Simulation summary

According to transition-state theory on optB88-vdW//r2SCAN+rVV10, MoO2Cl2 adsorbed on a full inhibitor layer of trimethoxy(phenyl)silane (bound by SiPh(OMe)3 + H* → SiC8H11O2* + CH4O; 2.1 per nm²) on amorphous SiO2 with 4.1 OH/nm² (surface cell area 1.45 nm²) (remark: not checked against measurements; one patch of a glass that a learned potential made; the slab has a lower form; with estimated vibrations) has an Arrhenius parameter E_a of molecular desorption at 400 °C of 0.64 eV, a 250 °C rate constant for desorption as the intact molecule, as log10(k/s⁻¹) of 11.7 and a 400 °C rate constant for desorption as the intact molecule, as log10(k/s⁻¹) of 13.1.
At the HSE06 level, In5Bi3 (space group I4/mcm) (geometry optimized at the r²SCAN level) (remark: without dispersion, so weakly bound layers or chains may lie too far apart) shows a ρλ along the a axis at constant λ of 17.2 ×10⁻¹⁶ Ω m², a resistivity–mean free path product for transport along c, constant-λ approximation of 24.0 ×10⁻¹⁶ Ω m² and a ρ·λ (constant-MFP model, with ρ taken as 3/Tr σ) of 19.0 ×10⁻¹⁶ Ω m².
At the r2SCAN+rVV10 level, the reaction Zr* + F* + Hhfac(g) → Zr(hfac)* + HF(g) at a top Zr atom (originally bonded to already come out onto the surface, 6.4 Å from its site, and has 6 F) on fluorinated monoclinic ZrO2(-111), with 18.0 F per nm² (in a rebuilt form of the surface, 1.33 nm² cell) (remark: not checked against measurements; the surface has many rebuilt forms, and lower ones may exist; the surface is metastable, as it has a lower form) shows a reaction energy of the ligand uptake step of -0.58 eV.
According to r2SCAN+rVV10, the etch step (*Si)2(*SiBr)SiBr + H2O(g) → (*Si)2SiBr(OH) + *SiHBr (H2O breaking the Si-Si dimer bond) on Br-Si(100) surface (2×1, 1 Br on each dimer atom) (cell area 1.18 nm²) (remark: this method missed its lab check on barriers) has an E_a (from the adsorbed state) of 1.73 eV, an E(TS) − E(separated reactants) of 1.54 eV and a ΔE‡_rev of 1.41 eV.
According to LAK on r2SCAN geometries, a Zn atom (neighbours O at 1.90, 1.98, 1.98 and 2.05 Å; nearest metal Zn at 2.93 Å; 2.38 Å from the defect) at interstitial H (charge 0; as H on metal; nearest metals Zn at 1.8 Å, Zn at 2.4 Å, Zn at 2.4 Å, Zn at 2.7 Å and Zn at 3.1 Å) in amorphous multicomponent oxide with In, Ga and Zn cations in a mole ratio of 1:1:2 (remark: a learned potential made the glass; the isotropic part lacks core polarization; this form is never the stable one in HSE06) has a ⁶⁷Zn isotropic hyperfine parameter A_iso of -13.6 MHz, a ⁶⁷Zn hyperfine coupling A_xx (smallest-magnitude principal value) of -10.8 MHz, a principal ⁶⁷Zn hyperfine coupling constant of intermediate magnitude of -13.5 MHz and a largest-magnitude principal value of the ⁶⁷Zn hyperfine tensor of -16.4 MHz.
According to ωB97M-V/SMD//B3LYP-D4 with no outer waters, the solution equilibrium [In(H2O)6]^3+ + C3H6NO3^- <=> [In(C3H6NO3)(H2O)4]^2+ + 2 H2O with water as the solvent (ligand, in any protonation state: L-serinate) (remark: this method missed its lab check; the method's mean absolute error on like measurements is 8.1 log units) has a log10 K_assoc at T = 25 °C of 19.0 and a standard reaction free energy ΔG° at 25 °C of -108.4 kJ mol⁻¹.
At the HSE06 on r2SCAN geometries level, an O atom (bonded to 1 In, 1 Ga and 1 Zn; 2.72 Å from the defect) at interstitial H (charge +1; as a hydroxyl; nearest metals Ga at 2.4 Å, Zn at 2.4 Å, In at 3.1 Å, Ga at 3.3 Å and Ga at 3.3 Å) in a-InGaZnO4 at a low density of 5.24 g/cm³ (remark: such values missed their lab check; a learned potential made the glass) shows a C_Q(¹⁷O) of 5.05 MHz.
At the HSE06 level, an interstitial Ag atom in hafnium dioxide (space group Pca21) (in the lowest-lying minimum on its diffusion path) (remark: a rival form or path lies close; the supercell may bias an open shell's anisotropy; not checked against measurements) shows a lowest principal value of the force dipole tensor at defect charge q = 0 (positive when it dilates the crystal) of 17.3 eV, a median of the three elastic dipole tensor eigenvalues for the defect with charge 0 (positive when the crystal tends to expand) of 25.0 eV and an elastic dipole tensor, max. principal value (q = 0, > 0 for expansion) of 32.5 eV.
At the rev-vdW-DF2//r2SCAN+rVV10 level, OH adsorption on fluorinated β-Ga2O3(010) (2.9 F_t and 8.7 F_br per nm²) (intact molecule, surface coverage 0.73 nm^-2) (remark: not checked against measurements; the surface is metastable, as it has a lower form) shows an adsorption energy, defined as E(adsorbate/surface) − E(surface) − E(free adsorbate) of -1.35 eV.
At the transition-state theory on optB88-vdW//r2SCAN+rVV10 level, the reaction N-H* + HfCp2Me2 → N-Hf(C5H5)2Me* + CH4 (HfCp2Me2 = bis(cyclopentadienyl)dimethylhafnium) on amorphous Si3N4 with 4.3 NH2 and 4.3 NH per nm² (1.16 nm² cell, gas at 10 Pa) (remark: r2SCAN+rVV10 missed its lab check on sticking probabilities; its edge-sharing tetrahedra may be unusually reactive; one patch of a glass that a learned potential made; the slab has a lower form) shows an activation energy of the reaction from the adsorbed state, from the local Arrhenius slope at 250 °C of 0.88 eV, a lg(k/s⁻¹) for the reaction starting from the adsorbed state, 250 °C of 2.3, a log10 k_r (reverse reaction, k_r in s⁻¹) at 250 °C of -9.5 and a log10 of the reaction probability at 250 °C of -7.0.
At the PBEsol + non-self-consistent spin-orbit coupling on rescaled r2SCAN geometries level, a free-standing 1.11 nm thick (100) film of iridium monosilicide (space group Pnma) (atomic layers: 12, termination: Si on Ir (both faces), unrelaxed first interlayer spacing: 1.00 Å, temperature: 300 K, current direction: [001]) (remark: not checked against measurements) shows a ballistic-limit G/W of 6.90 G₀/nm, a specific ballistic conductance G_b/A of 0.484 ×10¹⁵ S/m², a specific ballistic conductance (G/A) divided by its bulk value of 1.55 and a σ/σ_bulk (same constant τ) of 1.43.
According to r²SCAN, H diffusing interstitially in dinickel silicide (space group Pnma) (H adjacent to 2 Ni and 2 Si at the highest saddle for diffusion parallel to the (100) plane) (remark: rough, from a coarse k-mesh) has a trace of the relaxation volume tensor of 3.5 Å3.